With scalar-relativistic r2SCAN, we obtain for an isolated pair of neutral He and Ga atoms (lowest electronic state found) a highest occupied molecular orbital energy at a separation of 0.7 Å of -4.44 eV, a highest occupied molecular orbital energy at a separation of 0.8 Å of -4.19 eV, a highest occupied molecular orbital energy at a separation of 0.9 Å of -4.01 eV, a highest occupied molecular orbital energy at a separation of 1 Å of -3.85 eV, a highest occupied molecular orbital energy at a separation of 1.1 Å of -3.71 eV and a highest occupied molecular orbital energy at a separation of 1.2 Å of -3.59 eV.

Calculations on a neutral C atom interacting with a neutral Co atom in vacuum (lowest electronic state found) with scalar-relativistic r2SCAN yield a highest occupied molecular orbital energy at a separation of 0.8 Å of -3.66 eV, a highest occupied molecular orbital energy at a separation of 0.9 Å of -3.87 eV, a highest occupied molecular orbital energy at a separation of 1 Å of -4.13 eV, a highest occupied molecular orbital energy at a separation of 1.1 Å of -4.40 eV, a highest occupied molecular orbital energy at a separation of 1.2 Å of -4.65 eV and a highest occupied molecular orbital energy at a separation of 1.3 Å of -4.84 eV.

With scalar-relativistic r2SCAN, we obtain for a neutral V atom interacting with a neutral Hf atom in vacuum (lowest electronic state found) a highest occupied molecular orbital energy at a separation of 1.3 Å of -2.94 eV, a highest occupied molecular orbital energy at a separation of 1.4 Å of -2.49 eV, a highest occupied molecular orbital energy at a separation of 1.5 Å of -3.12 eV, a highest occupied molecular orbital energy at a separation of 1.6 Å of -3.48 eV, a highest occupied molecular orbital energy at a separation of 1.8 Å of -3.32 eV and a highest occupied molecular orbital energy at a separation of 2 Å of -3.09 eV.

With scalar-relativistic r2SCAN, we obtain for a neutral Li atom interacting with a neutral I atom in vacuum (lowest electronic state found) a highest occupied molecular orbital energy at a separation of 1.4 Å of -5.45 eV, a highest occupied molecular orbital energy at a separation of 1.5 Å of -5.77 eV, a highest occupied molecular orbital energy at a separation of 1.6 Å of -6.04 eV, a highest occupied molecular orbital energy at a separation of 1.8 Å of -6.33 eV and a highest occupied molecular orbital energy at a separation of 2 Å of -6.02 eV.

With scalar-relativistic r2SCAN, we obtain for a neutral N atom interacting with a neutral Ga atom in vacuum (lowest electronic state found) a highest occupied molecular orbital energy at a separation of 0.9 Å of -7.80 eV, a highest occupied molecular orbital energy at a separation of 1 Å of -8.01 eV, a highest occupied molecular orbital energy at a separation of 1.1 Å of -7.76 eV, a highest occupied molecular orbital energy at a separation of 1.2 Å of -7.34 eV, a highest occupied molecular orbital energy at a separation of 1.3 Å of -6.97 eV and a highest occupied molecular orbital energy at a separation of 1.4 Å of -6.60 eV.

Calculations on a neutral Si atom interacting with a neutral Cs atom in vacuum (lowest electronic state found) with scalar-relativistic r2SCAN yield a highest occupied molecular orbital energy at a separation of 0.6 Å of -3.43 eV, a highest occupied molecular orbital energy at a separation of 0.7 Å of -3.56 eV, a highest occupied molecular orbital energy at a separation of 0.8 Å of -3.61 eV, a highest occupied molecular orbital energy at a separation of 0.9 Å of -3.97 eV, a highest occupied molecular orbital energy at a separation of 1 Å of -3.80 eV and a highest occupied molecular orbital energy at a separation of 1.1 Å of -2.92 eV.

Calculations on a neutral Ar atom interacting with a neutral Cu atom in vacuum (lowest electronic state found) with scalar-relativistic r2SCAN yield a highest occupied molecular orbital energy at a separation of 1.8 Å of -3.95 eV, a highest occupied molecular orbital energy at a separation of 2 Å of -4.14 eV, a highest occupied molecular orbital energy at a separation of 2.2 Å of -4.35 eV, a highest occupied molecular orbital energy at a separation of 2.4 Å of -4.56 eV, a highest occupied molecular orbital energy at a separation of 2.6 Å of -4.74 eV and a highest occupied molecular orbital energy at a separation of 2.8 Å of -4.81 eV.

Calculations on a neutral H atom interacting with a neutral Ba atom in vacuum (lowest electronic state found) with scalar-relativistic r2SCAN yield a highest occupied molecular orbital energy at a separation of 0.25 Å of -2.75 eV, a highest occupied molecular orbital energy at a separation of 0.3 Å of -2.75 eV, a highest occupied molecular orbital energy at a separation of 0.35 Å of -2.83 eV, a highest occupied molecular orbital energy at a separation of 0.4 Å of -2.82 eV, a highest occupied molecular orbital energy at a separation of 0.45 Å of -3.05 eV and a highest occupied molecular orbital energy at a separation of 0.5 Å of -3.02 eV.

With scalar-relativistic r2SCAN, we obtain for a neutral Kr atom interacting with a neutral Cs atom in vacuum (lowest electronic state found) a highest occupied molecular orbital energy at a separation of 0.3 Å of -3.50 eV, a highest occupied molecular orbital energy at a separation of 0.35 Å of -2.68 eV, a highest occupied molecular orbital energy at a separation of 0.4 Å of -2.51 eV, a highest occupied molecular orbital energy at a separation of 0.45 Å of -3.94 eV, a highest occupied molecular orbital energy at a separation of 0.5 Å of -3.98 eV and a highest occupied molecular orbital energy at a separation of 0.6 Å of -3.42 eV.

With scalar-relativistic r2SCAN, we obtain for a neutral Mg atom interacting with a neutral Al atom in vacuum (lowest electronic state found) a highest occupied molecular orbital energy at a separation of 0.1 Å of -2.48 eV, a highest occupied molecular orbital energy at a separation of 0.125 Å of -2.63 eV, a highest occupied molecular orbital energy at a separation of 0.15 Å of -2.89 eV, a highest occupied molecular orbital energy at a separation of 0.2 Å of -3.55 eV, a highest occupied molecular orbital energy at a separation of 0.25 Å of -4.22 eV and a highest occupied molecular orbital energy at a separation of 0.3 Å of -4.80 eV.

With scalar-relativistic r2SCAN, we obtain for a neutral Ge atom interacting with a neutral Cs atom in vacuum (lowest electronic state found) a highest occupied molecular orbital energy at a separation of 0.7 Å of -3.62 eV, a highest occupied molecular orbital energy at a separation of 0.8 Å of -2.85 eV, a highest occupied molecular orbital energy at a separation of 0.9 Å of -2.93 eV, a highest occupied molecular orbital energy at a separation of 1 Å of -3.05 eV, a highest occupied molecular orbital energy at a separation of 1.1 Å of -3.14 eV and a highest occupied molecular orbital energy at a separation of 1.2 Å of -3.20 eV.

Calculations on a neutral In atom interacting with a neutral Sb atom in vacuum (lowest electronic state found) with scalar-relativistic r2SCAN yield a highest occupied molecular orbital energy at a separation of 0.8 Å of -2.16 eV, a highest occupied molecular orbital energy at a separation of 0.9 Å of -2.13 eV, a highest occupied molecular orbital energy at a separation of 1 Å of -5.04 eV, a highest occupied molecular orbital energy at a separation of 1.1 Å of -6.66 eV, a highest occupied molecular orbital energy at a separation of 1.2 Å of -7.03 eV and a highest occupied molecular orbital energy at a separation of 1.3 Å of -6.67 eV.

Calculations on a neutral K atom interacting with a neutral As atom in vacuum (lowest electronic state found) with scalar-relativistic r2SCAN yield a highest occupied molecular orbital energy at a separation of 0.2 Å of -4.27 eV, a highest occupied molecular orbital energy at a separation of 0.25 Å of -4.74 eV, a highest occupied molecular orbital energy at a separation of 0.3 Å of -5.40 eV, a highest occupied molecular orbital energy at a separation of 0.35 Å of -5.55 eV, a highest occupied molecular orbital energy at a separation of 0.4 Å of -4.75 eV and a highest occupied molecular orbital energy at a separation of 0.45 Å of -3.77 eV.

With scalar-relativistic r2SCAN, we obtain for a neutral C atom interacting with a neutral Pd atom in vacuum (lowest electronic state found) a highest occupied molecular orbital energy at a separation of 1 Å of -4.34 eV, a highest occupied molecular orbital energy at a separation of 1.1 Å of -4.54 eV, a highest occupied molecular orbital energy at a separation of 1.2 Å of -4.73 eV, a highest occupied molecular orbital energy at a separation of 1.3 Å of -4.89 eV, a highest occupied molecular orbital energy at a separation of 1.4 Å of -4.99 eV and a highest occupied molecular orbital energy at a separation of 1.5 Å of -5.05 eV.

With scalar-relativistic r2SCAN, we obtain for a neutral F atom interacting with a neutral Ir atom in vacuum (lowest electronic state found) a highest occupied molecular orbital energy at a separation of 0.2 Å of -6.14 eV, a highest occupied molecular orbital energy at a separation of 0.25 Å of -6.13 eV, a highest occupied molecular orbital energy at a separation of 0.3 Å of -5.30 eV, a highest occupied molecular orbital energy at a separation of 0.35 Å of -5.03 eV, a highest occupied molecular orbital energy at a separation of 0.4 Å of -4.92 eV and a highest occupied molecular orbital energy at a separation of 0.45 Å of -4.72 eV.

Calculations on a neutral Ar atom interacting with a neutral Os atom in vacuum (lowest electronic state found) with scalar-relativistic r2SCAN yield a highest occupied molecular orbital energy at a separation of 2.2 Å of -4.54 eV, a highest occupied molecular orbital energy at a separation of 2.4 Å of -4.48 eV, a highest occupied molecular orbital energy at a separation of 2.6 Å of -4.52 eV, a highest occupied molecular orbital energy at a separation of 2.8 Å of -4.61 eV, a highest occupied molecular orbital energy at a separation of 3 Å of -4.72 eV and a highest occupied molecular orbital energy at a separation of 3.25 Å of -4.83 eV.